formula; symmetry; case; method; remark; surface energy [J/m2]
rock-salt TiN; Fm-3m; (001) surface, 18.9 Å film; PBEsol; -; 1.48
trigonal yttrium oxyselenide (Y2O2Se); P-3m1, no. 164; (11-20) surface plane, 7.7 Å film; PET-OMAD-S (machine-learned potential); -; 1.12
half-Heusler LuNiSb; -; (110) surface plane, 8.7 Å film; PBEsol; -; 1.53
hcp metallic lithium; P63/mmc, no. 194; (0001) surface plane, 12.7 Å film; PBE; -; 0.51
breithauptite (NiSb); P63/mmc; (10-10) surface, 3.4 Å film; LDA; -; 1.26
HfZrCu; I4mm; (100) surface, 6.3 Å film; PET-MAD-S 1.6 (machine-learned potential); -; 2.12
Cd2Zn3Se4Te; Imm2; (100) surface, 6.3 Å film; PET-MAD-S 1.6 (machine-learned potential); -; 0.39
trigonal InGaBP3; P3m1, no. 156; (11-20) surface plane, 7.5 Å film; PET-OMat-S (machine-learned potential); -; 0.30
CaMgO4; P21/c; (001) surface, 7.8 Å film; MACE-MPA-0+D3(BJ) (machine-learned potential); -; 0.89
orthorhombic TiW; Cmmm, no. 65; (010) surface plane, 11.3 Å film; PET-OMat-S (machine-learned potential); -; 2.15
orthorhombic CdAs; Pbca, no. 61; (010) surface plane, 7.8 Å film; PBEsol; -; 0.54
hexagonal NaSnP; P63mc, no. 186; (11-20) surface plane, 5.8 Å film; PBE; doubtful: it includes the strain energy of another functional's geometry; 0.47
RuPd2NiGe2; P-4m2; (001) surface, 19.5 Å film; LDA; doubtful: it includes the strain energy of another functional's geometry; 1.57
orthorhombic zirconium ruthenium phosphide (ZrRuP); Pnma, no. 62; (010) surface plane, 5.8 Å film; PBEsol; -; 2.58
tetragonal hafnium dioxide (HfO2); P42/nmc, no. 137; (100) surface plane, 19.5 Å film; PW91; doubtful: it includes the strain energy of another functional's geometry; 1.17
monoclinic ordered Sc0.8Al0.2N; C2/m, no. 12; (100) surface plane, 9.0 Å film; optB88-vdW; doubtful: it includes the strain energy of another functional's geometry; 3.88